First-principles data

the reaction SiF3N(CH3)2* → SiF2N(CH3)2* + F* on Si-terminated TaSi2(10-12) was studied in rev-vdW-DF2 (remark: DFT didn't follow the whole path), where its transition-state Si–F bond length for the bond being broken equals 2.07 Å, its magnitude of the imaginary frequency at the transition state in the rigid-slab approximation equals 180 cm⁻¹, its transition-state net Bader charge of the adsorbate equals -1.02 e and its ZPE(TS) − ZPE(reactant state) equals -0.03 eV.
Within r²SCAN+rVV10, the reaction [C4H9S]* + HfCl4 → Cl* + [C4H9S]HfCl3 at a full inhibitor layer of butanethiol (bound by BuSH → C4H9S* + ½ H2; 5.6 per nm²) on TiN(100) (clean surface) (lateral cell area: 1.78 nm²) (remark: not checked against measurements; other bonds change too; the reference layer relaxed to a lower form) is found to have a reaction energy from the separated reactants to the separated products of 1.96 eV.
Within RPBE, a rhodium-on-aluminum substitution in AlNi (Pm-3m, cubic) (remark: not checked against measurements) is found to have an E_f − E_f,min for Rh sites, Ni-rich limit bounded by zero native defect formation energy of 0.58 eV, an E_f − E_f,min for Rh sites, Al-rich limit bounded by zero native defect formation energy of 2.40 eV and a relative formation energy of Rh (most stable site = 0) at chemical potentials midway between the two limits of 1.49 eV.
Interstitial B atom at a coherent twin interface on the (111) plane of Cu (Fm-3m, cubic) was studied in RPBE on r²SCAN geometries (remark: not checked against measurements), where its segregation energy for the most stable site in the planar fault, with negative values meaning binding equals -0.057 eV.